crystal  space group  system  functional  remark  result
initially bare Si0.5Ge0.5(100), with buckled dimers (p(2×2)), after adsorbing 8.2 H per nm²  -  removal of one surface atom as SiH4(g), 1.23 nm² cell  HSE06//r²SCAN+rVV10  not checked against measurements; a rebuilt layer, which a real surface needn't reach; an upper bound; one random arrangement of the alloy  removal energy (at the easiest site found, with any ligands taken from the surface) 3.88 eV
amorphous In-Ga oxide (In:Ga = 3:1)  -  O atom (bonded to 4 In; 3.94 Å from the defect) at an O vacancy holding two H (charge +2; as one H on metal and a hydroxyl; the missing O was bonded to 3 In and 1 Ga; nearest metals Ga at 2.0 Å, In at 2.1 Å, In at 2.2 Å, In at 2.4 Å and In at 3.6 Å)  r2SCAN  such values missed their lab check; a learned potential made the glass  quadrupole coupling C_Q of ¹⁷O 3.04 MHz; field-gradient asymmetry η 0.32
amorphous In-Zn-O with In:Zn = 2:1  -  O atom (bonded to 3 In; to 3 In and 1 Zn without the defect; 2.75 Å from the defect) at an O vacancy holding one H (charge -1; as H on metal; the missing O was bonded to 3 In; nearest metals In at 1.7 Å, In at 2.3 Å, In at 2.5 Å, In at 3.0 Å and In at 3.0 Å)  r2SCAN  not checked against measurements; a learned potential made the glass; the structure isn't a minimum in HSE06; it may ionize in a larger cell; metals trap two of the electrons, and in HSE06 such forms are almost never as stable as charge +1; without the cell's charged background, about 0.2 eV higher per unit of positive charge; with the core hole its sign may differ  initial-state O 1s binding-energy shift (relative to its element's mean in the defect-free film) -0.21 eV; initial-state O 1s binding-energy shift (relative to the same atom without the defect) 0.08 eV
single As adatom on clean GaAs(110)  -  -  PBEsol  the same calculation in r2SCAN+rVV10 missed its lab check on barriers; a lower route may have been missed  hopping diffusion barrier in the easiest direction 0.798 eV; hopping diffusion barrier in the second easiest direction 1.026 eV
F-43m InAs containing 2.8×10²⁰ cm⁻³ of Hg_In defects (1.56% of In sites)  -  periodic neutral dopants, pristine r2SCAN+rVV10 cell  r2SCAN  the same calculation in HSE06 missed its lab check  change from spin-orbit coupling in the optical effective mass (undoped host with as many holes in rigid bands) 21 %
monoclinic hafnium(IV) oxide  No. 14  La dopant on a Hf site neighboring an Al dopant on a Hf site, charge -1, spin 1/2, about C1 symmetry, nucleus: Hf with 7 O at 2.06 to 2.21 Å, 3.06 Å from the atom with the most spin  r²SCAN on HSE06 geometries  this charge is never the stable one  net spin on the atom (in its Voronoi cell) -0.005 electrons
bixbyite-structure In2O3(111) fluorinated to 3.4 F per nm²  -  ligand transfer F* + Ga(NMe2)3 → NMe2* + GaF(NMe2)2, which hands NMe2 to a top In atom (originally bonded to 3 O and 3 F), 1.78 nm² surface cell  rev-vdW-DF2//r²SCAN+rVV10  r2SCAN+rVV10 missed its lab check on barriers; a higher saddle may lie on the way  transition-state energy (relative to the separated reactants) -0.39 eV
reaction Al(CH3)2Cl* → Al(CH3)Cl* + CH3* on Al-terminated γ-TiAl(110) precovered with 8.8 CH3 per nm²  -  surface cell area 1.37 nm²  rev-vdW-DF2  the layer has a lower arrangement that the search missed; the barrier may be too high, as the path starts above the reactants' lowest state; the saddle has no imaginary mode on a rigid slab; the surface itself rearranges; counts from the reactant's rearranged layer; the top may be too high, as its layer is in a higher form than the reactant's; the search may have missed a lower arrangement of the layer; may include a further rebuilding of the surface; the layer is metastable; DFT didn't follow the whole path  Al-C distance in the transition state (breaking bond) 2.61 Å; net Bader charge on the adsorbate in the transition state -1.25 e; zero-point correction to the forward barrier 0.00 eV
Ru(acac)2(CO)2* → Ru(acac)(CO)2* + acac* on Ru(0001) with 5.0 H nm⁻² preadsorbed  -  1.59 nm² cell, acac: acetylacetonate  harmonic transition-state theory on RPBE//rev-vdW-DF2  the search may have missed a lower arrangement of the layer; DFT didn't follow the whole path; may be too fast, as any rise to the separated fragments isn't counted  log10 of the reaction probability per collision from the gas (300 °C, if the layer doesn't block it) -21.0
oxygen vacancy (V_O) in the vicinity of the β-Ga2O3(010)/amorphous SiO2 interface  -  3.7 Å into the β-Ga2O3 from interface 1, at a site bonded to 3 Ga, Fermi level at the VBM of β-Ga2O3, against O2 molecules  HSE06  one site in one model; not checked against measurements  formation energy (charge +2) -1.52 eV; formation energy (charge +1) 1.82 eV; formation energy (charge 0) 4.64 eV
interstitially incorporated Co in amorphous LaAlO3  -  charge state 0, averaged over cells  r²SCAN+rVV10 on r²SCAN geometries  not checked against measurements; a learned potential made the glass  barrier to migrate 10 Å from its lowest site 1.51 eV
amorphous Ga-Zn-O with Ga:Zn = 2:1  -  Ga atom (neighbours O at 1.78, 1.80 and 1.80 Å; nearest metal Zn at 2.99 Å; 2.55 Å from the defect) at an O vacancy (charge +2; the missing O was bonded to 3 Ga and 1 Zn; nearest metals Ga at 2.4 Å, Ga at 2.4 Å, Ga at 2.5 Å, Zn at 2.7 Å and Zn at 3.0 Å)  r²SCAN ΔSCF  not checked against measurements; a learned potential made the glass; includes a lasting rearrangement of the glass; without the cell's charged background, about 0.2 eV higher per unit of positive charge  core-level Ga 2p binding-energy shift (relative to its element's mean in the defect-free film) 1.08 eV
F-43m InSb containing 2.3×10²⁰ cm⁻³ of Bi_Sb defects (1.56% of Sb sites)  -  periodic doping, neutral charge state, lattice vectors held at pristine r2SCAN+rVV10 values, SOC off  r2SCAN  not checked against measurements  calculated band gap of the undoped host 0.106 eV; calculated gap between the doped cell's filled and empty bands (at the sampled k-points) 0.085 eV
β-Si3N4(0001) surface with 6.0 NH2 and 6.0 NH groups per nm²  -  C atom (in a molecule with no bond to the surface; bonded to O and 2 C; one of 2 alike) of intact adsorbed 2,2,6,6-tetramethyl-3,5-heptanedione (enol), adsorbed at an areal density of 0.67/nm²  r²SCAN ΔSCF on r²SCAN+rVV10 geometries  its lab check passed, but had no case like this; less sure, as electrons probably drifted into a level that the hole pulls down  core-level C 1s binding energy (from the vacuum level of the adsorbate-free surface, calibrated to one measured line) 291.61 eV
amorphous In-Zn-O with In:Zn = 1:2  -  In atom (neighbours O at 2.05, 2.11, 2.13, 2.22 and 2.24 Å; nearest metal Zn at 3.06 Å; 4.64 Å from the defect) at an O vacancy with one H 2.7 Å away (charge 0; as H on metal; the missing O was bonded to 1 In and 3 Zn; the metals nearest to the vacant site are Zn at 1.8 Å, Zn at 1.9 Å, Zn at 1.9 Å, In at 2.6 Å and In at 2.9 Å)  r2SCAN  not checked against measurements; a learned potential made the glass; it may ionize in a larger cell; this method's Ga and In couplings were 30 to 70% too small in two measured radicals; the isotropic part lacks core polarization; this form is never the stable one in HSE06  isotropic ¹¹⁵In hyperfine coupling 114 MHz; principal ¹¹⁵In hyperfine value (smallest in size) 113 MHz; principal ¹¹⁵In hyperfine value (middle in size) 114 MHz; principal ¹¹⁵In hyperfine value (largest in size) 116 MHz
Cl diffusion along the Σ13 (431)[-111] symmetric tilt grain boundary in fcc Cu  -  -  PBEsol  the same calculation in r2SCAN missed its lab check  energy of the substitutional Cl above the most stable state of Cl there 0.00 eV; energy of the pair of substitutional Cl and a vacancy on Cu sites above the most stable state of Cl there 0.10 eV; energy of the Cl interstitial or interstitialcy above the most stable state of Cl there 0.14 eV
a-InGaZnO (In:Ga:Zn = 3:1:1)  -  In atom (bonded to 5 O; to 6 O without the defect; 2.17 Å from the defect) at an O vacancy (charge +2; the missing O was bonded to 2 In and 2 Zn; nearest metals In at 2.0 Å, In at 2.2 Å, Zn at 2.6 Å, Zn at 2.9 Å and Zn at 3.1 Å)  r2SCAN  not checked against measurements; a learned potential made the glass; includes a lasting rearrangement of the glass; without the cell's charged background, about 0.2 eV higher per unit of positive charge; with the core hole its sign may differ  initial-state In 1s binding-energy shift (relative to its element's mean in the defect-free film) -0.10 eV; initial-state In 1s binding-energy shift (relative to the same atom without the defect) 0.40 eV
gaseous NiCl(OH)  -  name: chloro(hydroxo)nickel  binary-encounter-Bethe (BEB) theory on G0W0 levels//ωB97X-D3(BJ)  not checked against measurements  electron-impact ionization rate coefficient (Maxwellian electrons, kT = 2 eV) 1.3e-16 m³/s; electron-impact ionization rate coefficient (Maxwellian electrons, kT = 3 eV) 1.3e-15 m³/s; electron-impact ionization rate coefficient (Maxwellian electrons, kT = 5 eV) 9.2e-15 m³/s; electron-impact ionization rate coefficient (Maxwellian electrons, kT = 10 eV) 5.1e-14 m³/s
first intermediate in the cleavage of the W–O bond of the WO3 cluster model WO2(OH)-OWO2OH by HF2⁻ in water  -  2 further explicit waters, etchant at 1 mol/L, a path on which the metal first binds the new group; at this point: with the bond whole and a new group other than water on the metal  ωB97M-V/SMD//B3LYP-D4  -  W-O Wiberg bond order (bond to the leaving group) 0.71; intrinsic atomic orbital charge on the central W 2.10 e; intrinsic atomic orbital charge on the leaving O -0.83 e; W-F Wiberg bond order (new bond) 0.59
SiH2Cl2* → SiHCl2* + H* on a CoSi(100) slab (Co/Si-terminated) with a preadsorbed EtCp coverage of 1.9 nm⁻²  -  surface cell area 1.56 nm²  harmonic transition-state theory on optB88-vdW//rev-vdW-DF2  the same calculation in rev-vdW-DF2 missed its lab check on clean surfaces' barriers; it may split as it lands  log10 of the forward rate constant in s⁻¹ (200 °C) 11.0; log10 of the forward rate constant in s⁻¹ (300 °C) 11.4; log10 of the forward rate constant in s⁻¹ (400 °C) 11.7
a-InGaZnO (In:Ga:Zn = 1:3:6)  -  Ga atom (bonded to 4 O; 3.79 Å from the defect) at interstitial H (charge -1; as a hydroxyl; nearest metals Zn at 2.3 Å, Zn at 2.4 Å, Ga at 2.6 Å, Zn at 2.6 Å and In at 3.0 Å)  r2SCAN  not checked against measurements; a learned potential made the glass; metals trap two of the electrons, and in HSE06 such forms are almost never as stable as charge +1; includes a lasting rearrangement of the glass; without the cell's charged background, about 0.2 eV higher per unit of positive charge; with the core hole its sign may differ  initial-state Ga 1s binding-energy shift (relative to its element's mean in the defect-free film) -0.04 eV; initial-state Ga 1s binding-energy shift (relative to the same atom without the defect) -0.11 eV
Ru on the Ni site at the coincidence interface between NiAl(110) and O-terminated α-quartz SiO2(0001)  -  one impurity atom per 1.74 nm², near-coincidence match of 15:8 surface cells, in-plane rotation 30°, misfit accommodated by straining SiO2 2.9% and 0.8%  r2SCAN  not checked against measurements; an idealized interface, with no sites tried inside the SiO2; the partner has distorted; the fracture surfaces are metastable; the conductor would break within itself first; the bare oxygen-rich face may have a lower form  free-surface segregation energy from a substitutional site in bulk NiAl (negative if bound) (solute on the NiAl fracture surface) -0.35 eV
sinoite (disilicon dinitride oxide)  -  Ti dopant on a Si site, net spin moment: 2 μB for charge -2, 1 μB for charge -3, metastable defect configuration for charge -2  HSE06  one charge is never the lowest (negative U); such values missed their lab check  relaxation energy (charge -2, from the geometry of charge -3) 1.09 eV; Huang Rhys factor (charge -2, from the geometry of charge -3) 19; effective phonon energy (charge -2, along the -2/-3 configuration coordinate) 50 meV; relaxation energy (charge -3, from the geometry of charge -2) 1.25 eV; Huang Rhys factor (charge -3, from the geometry of charge -2) 19; effective phonon energy (charge -3, along the -2/-3 configuration coordinate) 58 meV
ferroelectric lithium metatantalate  No. 161  Ag dopant on a Ta site  DD-RSH-CAM  less sure for a partly filled d or f shell  transition level above valence band (-2/-3) 3.02 eV; transition level below conduction band (-2/-3) 3.52 eV; transition level above valence band (-3/-4) 3.85 eV; transition level below conduction band (-3/-4) 2.69 eV